Calculated properties

## molybdenum trichloride (MoCl₃) (Pm3̄m)
AM05+SOC results
remark: doubtful: a missing or small moment may come from starting with too little spin, or none
mean density of states in a window of roughly ±0.2 eV centred on EF: 1.217 states/eV per atom
⟨vF⟩: 3.716 10⁵ m/s

## Pd₆SiC₂ (P6̄)
LDA results
mean density of states in a window of roughly ±0.2 eV centred on EF: 0.314 states/eV per atom

## Sr₆Pt₂Au intermetallic (P3̄1m), -1.2% biaxial strain in the (0001) plane
optB88-vdW results
remark: doubtful: the k-mesh, or the interpolation on it, may be too coarse
mean density of states in a window of roughly ±0.2 eV centred on EF: 0.478 states/eV per atom

## HfTa₃Si₂Ge₂ (Pm)
r2SCAN results
mean density of states in a window of roughly ±0.2 eV centred on EF: 0.503 states/eV per atom

## FeCo₄Cu₃ intermetallic (Pmmm), +3% biaxial strain in the (100) plane, other dimensions held
r2SCAN results
mean density of states in a window of roughly ±0.2 eV centred on EF: 0.529 states/eV per atom
electron spin polarization in an energy window around EF: -56.28 %
highest spin moment of any atom: 3.185 μB

## ZrNb3N4 (Pm-3m), on the lattice of ZrSc3N4
LDA (VWN) results
mean density of states in a window of roughly ±0.2 eV centred on EF: 0.518 states/eV per atom

## LaAg4Al3 (R-3m)
PBEsol results
mean density of states in a window of roughly ±0.2 eV centred on EF: 0.379 states/eV per atom

## ZrPtSe₃Te (Cm), at 1.5 GPa
r²SCAN+rVV10 results
mean density of states in a window of roughly ±0.2 eV centred on EF: 0.214 states/eV per atom

## C15 Laves phase TaV₂
MS-B86bl results
mean density of states in a window of roughly ±0.2 eV centred on EF: 1.524 states/eV per atom

## Ti₂Nb₃Co₅ intermetallic (P4/mmm)
PBEsol results
mean density of states in a window of roughly ±0.2 eV centred on EF: 0.880 states/eV per atom
modulus of rigidity (Hill average): 70.23 GPa
Hill-averaged Young's modulus: 190.1 GPa
elastic stiffness coefficient c11: 324.6 GPa
elastic stiffness coefficient c12: 147.6 GPa
elastic stiffness coefficient c13: 171.3 GPa

## Pt2Ga (P63/mmc)
r²SCAN+SOC results
mean density of states in a window of roughly ±0.2 eV centred on EF: 0.291 states/eV per atom

## TaW2Ga (Ama2)
PBEsol results
mean density of states in a window of roughly ±0.2 eV centred on EF: 0.438 states/eV per atom

## Ni₂PbGa₂ intermetallic (P6₃/mmc), on the lattice of Pt2PbGa2
r²SCAN+rVV10 results
mean density of states in a window of roughly ±0.2 eV centred on EF: 0.471 states/eV per atom

## Cu3Si (Fm-3m)
PBEsol results
mean density of states in a window of roughly ±0.2 eV centred on EF: 0.224 states/eV per atom
⟨vF⟩: 10.89 10⁵ m/s
elastic stiffness coefficient c11: 158.2 GPa
elastic stiffness coefficient c12: 167.3 GPa
elastic stiffness coefficient c44: 97.98 GPa

## Hf₂Ta₃Bi₄ intermetallic (Cm), on the lattice of Hf2Ta3Sb4
WC results
mean density of states in a window of roughly ±0.2 eV centred on EF: 0.592 states/eV per atom

## rock-salt aluminum antimonide
PBEsol results
mean density of states in a window of roughly ±0.2 eV centred on EF: 0.554 states/eV per atom
⟨vF⟩: 8.838 10⁵ m/s
structural energy difference relative to the Pa3̄ form: 56.14 meV per atom

## Pt₆In intermetallic (R3̄)
PBEsol results
mean density of states in a window of roughly ±0.2 eV centred on EF: 0.840 states/eV per atom

## PtAg₃ intermetallic (Pm3̄m), at 8 GPa
r2SCAN results
remark: doubtful: the k-mesh, or the interpolation on it, may be too coarse
mean density of states in a window of roughly ±0.2 eV centred on EF: 0.258 states/eV per atom
⟨vF⟩: 9.316 10⁵ m/s

## Mg₄CuGa intermetallic (I422)
SCAN results
mean density of states in a window of roughly ±0.2 eV centred on EF: 0.343 states/eV per atom

## Co3Pt2PdNi2 (Pmmm)
PBEsol results
mean density of states in a window of roughly ±0.2 eV centred on EF: 1.211 states/eV per atom
electron spin polarization in an energy window around EF: -66.55 %
highest spin moment of any atom: 1.843 μB
MAE (positive for easy axis): -0.236 meV per atom
magnetocrystalline anisotropy energy density (positive for an easy axis): -3.085 MJ/m³
orbital contribution to the magnetic moment of the most magnetic element: 0.072 μB

## Sc₂Cr₂CSi₂ (C2/m), +1% uniaxial strain along [001]
r2SCAN results
mean density of states in a window of roughly ±0.2 eV centred on EF: 0.345 states/eV per atom
E(ε) − E(0): 0.732 meV per atom
uniaxial stress σ (positive in tension): 1.657 GPa

## FeAu₄Cu₃ intermetallic (Pmmm)
r2SCAN results
mean density of states in a window of roughly ±0.2 eV centred on EF: 0.348 states/eV per atom
electron spin polarization in an energy window around EF: -29.57 %
highest spin moment of any atom: 3.211 μB

## Cr₅Re₂ intermetallic (I4/mmm)
PBEsol results
mean density of states in a window of roughly ±0.2 eV centred on EF: 0.927 states/eV per atom

## hafnium indium telluride HfInTe₂ (R3̄m)
LDA results
mean density of states in a window of roughly ±0.2 eV centred on EF: 0.589 states/eV per atom
⟨vF⟩: 5.433 10⁵ m/s

## RuCo₃Ag intermetallic (R3m)
PBEsol results
mean density of states in a window of roughly ±0.2 eV centred on EF: 1.177 states/eV per atom
electron spin polarization in an energy window around EF: -34.32 %
highest spin moment of any atom: 1.688 μB

## GeSi6C (Amm2), +1.5% uniaxial strain along [001]
optB88-vdW results
mean density of states in a window of roughly ±0.2 eV centred on EF: 0.072 states/eV per atom

## Co5Al4Pb (P4/mmm)
r2SCAN results
remark: doubtful
mean density of states in a window of roughly ±0.2 eV centred on EF: 0.386 states/eV per atom
electron spin polarization in an energy window around EF: -16.74 %
highest spin moment of any atom: 0.955 μB

## Hf₄AuGeC₂ (P6̄m2)
r2SCAN results
mean density of states in a window of roughly ±0.2 eV centred on EF: 0.422 states/eV per atom

## AuCuAgSn (Ama2), on the lattice of AuCuNiSn
PBEsol results
mean density of states in a window of roughly ±0.2 eV centred on EF: 0.252 states/eV per atom

## FeCo₄Sn intermetallic (C2/m)
TM results
mean density of states in a window of roughly ±0.2 eV centred on EF: 0.974 states/eV per atom
electron spin polarization in an energy window around EF: -60.74 %
highest spin moment of any atom: 2.470 μB

## La₅Ag₄Al intermetallic (P4/mmm)
OFR2 results
mean density of states in a window of roughly ±0.2 eV centred on EF: 0.923 states/eV per atom

## LuYAl₆ intermetallic (P4/mmm)
r2SCAN results
mean density of states in a window of roughly ±0.2 eV centred on EF: 0.309 states/eV per atom